compound	space group	system	functional	remark	result	experimental value
low quartz (SiO$_2$)	-	($\mathrm{Al_{Si}}$–$\mathrm{F_{O}}$) defect complex, charge +1, spin 1/2, about C1 symmetry, nucleus: F with 1 Si at 1.68 Å and 1 Al at 1.81 Å, part of the defect, 2.77 Å from the atom with the most spin	PBEsol on HSE06 geometries	HSE06, which gave the structure, may spread the hole too far	net spin on the atom (in its Voronoi cell) -0.001 electrons	-
atomic H on the Si-terminated tetragonal MoSi2(112) surface	-	8 H adatoms per cell (9.7 nm⁻²), the most weakly bound one in its preferred site while the rest remain adsorbed	rev-vdW-DF2	-	vibrational frequency of H in the fixed host (lowest of three modes) 418 cm⁻¹; vibrational frequency of H in the fixed host (middle of three modes) 568 cm⁻¹; vibrational frequency of H in the fixed host (highest of three modes) 1743 cm⁻¹	-
amorphous InGaZnO$_4$ with a low mass density of 4.75 g cm⁻³	-	Zn atom (bonded to 4 O; 3.82 Å from the defect) at an O vacancy (charge +2; the missing O was bonded to 1 In and 2 Ga; nearest metals In at 2.0 Å, Ga at 2.7 Å, Ga at 3.0 Å, Ga at 3.2 Å and Ga at 3.7 Å)	HSE06 on r2SCAN geometries	such values missed their lab check; a learned potential made the glass; includes a lasting rearrangement of the glass	quadrupole coupling C_Q of ⁶⁷Zn 32.3 MHz	-
aqueous-phase In–O bond scission in the In$_2$O$_3$ cluster model In(OH)$_2$(H$_2$O)-OIn(OH)$_2$(H$_2$O) by CH3COOH	-	3 additional explicit H₂O, etchant at 1 mol L⁻¹, path starting with binding of the new group at the metal center	r2SCAN-D4/SMD//B3LYP-D4	this method missed its lab check; includes the metal's uptake of water; the metal may hold too few waters; forms with a further bridge, which can be much lower, were left out	Gibbs energy of the reactant complex relative to the separated reactants (25 °C) -67.5 kJ/mol; Gibbs energy of the first transition state relative to the separated reactants (In-O forms, 25 °C) -59.2 kJ/mol; Gibbs energy of the intermediate relative to the separated reactants (with the bond whole and a new group other than water on the metal, 25 °C) -80.3 kJ/mol; Gibbs energy of the second transition state relative to the separated reactants (In-O forms and In-O breaks, 25 °C) -51.2 kJ/mol; Gibbs energy of the product complex relative to the separated reactants (25 °C) -63.2 kJ/mol	-
CH$_3$CH$_2$OH* → CH$_2$CH$_2$OH* + H* on Ir(111)	-	-	RPBE//rev-vdW-DF2	not checked against measurements	reaction energy (each species adsorbed separately) 0.07 eV	-
isolated neutral Ne–Si diatomic system	-	sign convention: + for a positive Si end, state: lowest found	scalar-relativistic r2SCAN	-	dipole moment (2.4 Å apart) -0.69 D; dipole moment (2.6 Å apart) -0.45 D; dipole moment (2.8 Å apart) -0.29 D	-
4-layer stack of H-MoTe2 in AbA BcB CaC AbA stacking	-	stacking sequence read from the bottom up, capital letters denote anions	r2SCAN+rVV10	not checked against measurements	interlayer binding energy (per interface) 21.58 meV/Å²; electrostatic potential step (vacuum above minus below) -157.6 mV; out-of-plane 2D polarization (positive upward) -1.395 pC/m	-
hydroxylated ($\bar{1}$11) surface of monoclinic HfO$_2$ with 2.3 terminal and 2.3 bridging OH groups per nm²	-	C atom (bonded to 3 H and Al; C-Al 1.95 Å) of intact adsorbed AlMe2Cl, adsorption density 0.76 nm⁻²	r2SCAN ΔSCF on r2SCAN+rVV10 geometries	not checked against measurements	core-level C 1s binding-energy shift (relative to C bonded to 3 H and Al in gaseous AlMe2Cl) -1.80 eV; initial-state part of the C 1s shift (relative to C bonded to 3 H and Al in gaseous AlMe2Cl) -0.94 eV; final-state (screening) part of the C 1s shift (relative to C bonded to 3 H and Al in gaseous AlMe2Cl) -0.86 eV	-
clean molybdenum (110) surface	-	ordered monolayer of the carboxylic acid C12H24O2 (R-COOH → RCOO* + ½ H2, R = undecyl), coverage 4.77 molecules nm⁻², 1 per surface cell	optB88-vdW on rev-vdW-DF2 geometries	not checked against measurements; noisy by about 0.05 eV	work function of the uncoated surface 4.85 eV	-
gaseous WCpH⁻	-	doublet, anion of: (cyclopentadienyl)hydridotungsten	r2SCAN-D4//ωB97X-D3(BJ)	-	electronic energy of the quartet relative to the doublet 0.14 eV	-
CHNC* fragmentation step giving CH* + CN* on an Ni(111) slab	-	-	r2SCAN+rVV10//rev-vdW-DF2	not checked against measurements	reaction energy (each species adsorbed separately) -0.89 eV	-
gaseous Zr(OEt)4⁺	-	doublet, cation of: tetraethoxozirconium	ωB97X-D3(BJ)	-	shortest Zr-O distance (center to ligand) 1.883 Å; longest Zr-O distance (center to ligand) 2.232 Å; smallest O-Zr-O angle 104 degrees; largest O-Zr-O angle 113 degrees	-
Ti5 cluster on W(110)	-	best structure from the search, no reaction with the substrate	r2SCAN+rVV10	this method missed its lab check	binding energy per atom against isolated adatoms (positive if bound) 0.18 eV; energy to detach one atom as an isolated adatom 0.25 eV; energy per atom relative to the bulk metal -0.45 eV; binding energy per atom against free atoms (positive if bound) 5.32 eV; energy to split into adsorbed clusters of 3 and 2 atoms 0.53 eV	-
amorphous Si$_3$N$_4$ with 4.3×10¹⁴ cm⁻² NH$_2$ and 4.3×10¹⁴ cm⁻² NH	-	reaction Mo(CO)6 → Mo(CO)5* + CO at a full inhibitor layer of acetic acid (bound by AcOH + NH2* → C2H3O2* + NH3; 4.3 per nm²), 1.16 nm² surface unit cell, gas-phase pressure of 10 Pa	transition-state theory on HSE06-D3(BJ)//r2SCAN+rVV10	not checked against measurements; its edge-sharing tetrahedra may be unusually reactive; one patch of a glass that a learned potential made; the slab has a lower form; with estimated vibrations	log10 of the net rate per site in s⁻¹, ignoring competing reactions (150 °C) -16.9; log10 of the net rate per site in s⁻¹, ignoring competing reactions (250 °C) -13.8; log10 of the net rate per site in s⁻¹, ignoring competing reactions (350 °C) -11.6	-
gaseous Re(NMe2)	-	name: (dimethylamido)rhenium	binary-encounter-Bethe (BEB) theory on Hartree-Fock orbitals with an ωB97M-V threshold	not checked against measurements; Hartree-Fock's electronic state may differ from DFT's	electron-impact ionization rate coefficient (Maxwellian electrons, kT = 2 eV) 1.2e-15 m³/s; electron-impact ionization rate coefficient (Maxwellian electrons, kT = 3 eV) 5.9e-15 m³/s; electron-impact ionization rate coefficient (Maxwellian electrons, kT = 5 eV) 2.7e-14 m³/s; electron-impact ionization rate coefficient (Maxwellian electrons, kT = 10 eV) 1.1e-13 m³/s	-
GaN	-	$\mathrm{Ru_{Ga}}$, spin-polarized, total moment 1 μB at charge state +2 and 0 μB at charge state +1	HISS	such values missed their lab check	vertical emission energy if radiative (electron capture at charge +2) 2.91 eV; vertical photoionization energy (electron release from charge +1) 3.99 eV; vertical emission energy if radiative (hole capture at charge +1) 0.07 eV; vertical photoionization energy (hole release from charge +2) 1.15 eV	-
reactant complex of the gas-phase reaction Al(CH3CH(CH3)O)(CH3)2 + Si(OCH3)(OSiH3)3 → Al(CH3CH(CH3)O)(CH3O)(CH3) + Si(CH3)(OSiH3)3	-	singlet; second reactant: a molecular model of a methoxy group; surface modeled: silica	ωB97X-D3(BJ)	-	Si-C distance (bond that the reaction forms) 4.01 Å; Si-C Mayer bond order (bond that the reaction forms) 0.00	-
bare Co(0001) surface	-	reaction Ru(dmbd)(CO)3 → Ru(dmbd)(CO)2* + CO* (dissociative adsorption; dmbd = 2,3-dimethylbutadiene), surface cell area 0.84 nm²	r2SCAN+rVV10	this method missed its lab check on barriers	activation barrier (from the adsorbed state) 0.17 eV; transition-state energy (relative to the separated reactants) -2.63 eV; reverse barrier 0.47 eV; overall barrier (largest rise from any state to a later one) 0.17 eV	-
Si(111) with one H on each top Si atom	-	etch step (*Si)SiF3 + HF(g) + HF(g) → *SiH + HF(g) + SiF4(g) (HF breaking the last Si-Si back bond, with a second HF as the proton's relay; once the site has reacted with 2 HF), surface unit cell of 1.15 nm²	transition-state theory on RPBE//r2SCAN+rVV10	r2SCAN+rVV10 missed its lab check on barriers	log10 of the rate constant of crossing the barrier in s⁻¹ (from the adsorbed state, 25 °C) -19.7	-
surface step SiF$_2$I(ads) → SiFI(ads) + F(ads) on CsCl-structured RuSi(110) with mixed Ru/Si termination	-	-	harmonic transition-state theory on RPBE//rev-vdW-DF2	-	log10 of the forward rate constant in s⁻¹ (200 °C) -0.5; log10 of the forward rate constant in s⁻¹ (300 °C) 1.9; log10 of the forward rate constant in s⁻¹ (400 °C) 3.5; log10 of the backward rate constant in s⁻¹ (300 °C, per site at unit coverages) 9.4	-
BaAl$_2$Si$_2$	Cmcm, no. 63	r²SCAN geometry, a < c < b setting	PBEsol + Boltzmann transport with a constant relaxation time	the same calculation in r2SCAN missed its lab check on Hall coefficients for a constant mean free path	ordinary weak-field Hall coefficient at 295 K (negative if electron-like) (field along a) 4.56 ×10⁻¹⁰ m³/C; ordinary weak-field Hall coefficient at 295 K (negative if electron-like) (field along b) -18.2 ×10⁻¹⁰ m³/C; ordinary weak-field Hall coefficient at 295 K (negative if electron-like) (field along c) -2.81 ×10⁻¹⁰ m³/C; ordinary weak-field Hall coefficient at 295 K (negative if electron-like) (averaged over directions) -5.48 ×10⁻¹⁰ m³/C	-
CdCl2-type CoCl$_2$	-	-	r2SCAN+rVV10//rev-vdW-DF2	open d shells are described poorly without a U; only collinear orders in a small cell were searched	net magnetic moment per formula unit 0.00 μB; largest atomic moment 2.61 μB	ordered moment 3.1 μB (rhombohedral, for Co, neutron diffraction)
the reaction CH3N(CH3)CH2CH2NCH3* → CH3N(CH3)CH2CHNCH3* + H* on Si-terminated CoSi2(111)	-	-	rev-vdW-DF2	not checked against measurements	reaction energy (each species adsorbed separately) 0.19 eV	-
gas-phase dissociation Te(iPr)Cl → Te(iPr) + Cl	-	-	CCSD(T)//ωB97X-D3(BJ)	not checked against measurements; a structure keeps a stray imaginary mode	bond dissociation energy at 0 K 2.65 eV	-
monoclinic Ga$_2$O$_3$	-	$\mathrm{Si_{Ga}}$, tetrahedral Ga position, defect charge +1, defect conc. 1E20/cm³, carrier–phonon scattering omitted	r2SCAN + T-matrix and Boltzmann transport	this method missed its lab check on dopants that give free carriers; the longest shear waves are probably too slow	mean phonon-defect scattering rate from the mass change alone (1 THz) 0.027 ns⁻¹	-
one La atom incorporated in the a-SiC:H network with 42% H	-	mean over the most stable site of each cell	DD-PBE0 on r2SCAN geometries	not checked against measurements; the glass is a bond-switching model	transition level above valence band (+3/+1) 0.89 eV	-
solid Hf(C5H5)(NMe2)2Cl	-	molecular crystal, P21/c symmetry, primitive-cell Z = 4, hypothetical structure with the Ti analogue as template	r2SCAN-D4//rev-vdW-DF2	the same calculation in rev-vdW-DF2 missed its lab check on differences between like compounds	static sublimation energy (no vibrations) 83.5 kJ/mol; sublimation enthalpy at 298 K (estimated as the static energy minus 2RT) 78.5 kJ/mol; D4 dispersion part of the static sublimation energy 49.7 kJ/mol	-
isolated neutral P–Sb diatomic system	-	vs. E$_{cm}$, classical scattering on the repulsive part of V(r), lowest state found	scalar-relativistic ωB97M-V	not checked against measurements; the basis may hold a barely bound electron too tightly	momentum-transfer cross section (at 3000 eV) 0.616 Å²	-
O vacancy decorated with 2 H atoms near the amorphous Al$_2$O$_3$/amorphous InGaZn$_4$O$_7$ interface	-	0.7 Å from interface 1 on the amorphous Al$_2$O$_3$ side	r2SCAN meta-GGA	one site in one model; one charge is only metastable; the passivant doesn't stay bonded at the defect; includes a wider rearrangement of the stack; the same calculation in HSE06 missed its lab check	transition level above valence band of amorphous InGaZn4O7 (+4/+2) 1.75 eV	-
Ni2B	I4/mcm	(101) top surface, current in that plane and perpendicular to [11-1], single crystal with fully diffuse surfaces	r2SCAN + a Boltzmann size-effect model	not checked against measurements; its bulk resistivity comes from a calculation that missed its lab check	thin-film resistivity at 295 K (5 nm thick) 16.8 μΩ cm; thin-film resistivity at 295 K (10 nm thick) 13.0 μΩ cm; thin-film resistivity at 295 K (20 nm thick) 11.0 μΩ cm	-
rutile TiO2 with 1 Al for Ti and 1 Ta for Ti in 8 formula units	-	lowest arrangement found, (110) film clamped to the lattice of MoO2, space group Cm, the ideal rutile cell's axes a ≤ b	PBEsol on r2SCAN+rVV10 geometries	not checked against measurements; for one orientation of the dopants	mean Born effective charge of Ta along a 6.37 e; mean Born effective charge of Ta along b 6.37 e; mean Born effective charge of Ta along c 8.42 e; mean Born effective charge of O along a -2.64 e; mean Born effective charge of O along b -2.64 e; mean Born effective charge of O along c -3.35 e	-
gaseous Cr(PF3)⁻	-	anion of: (trifluorophosphine)chromium	ωB97M-V//ωB97X-D3(BJ)	-	ground-state spin multiplicity 6	-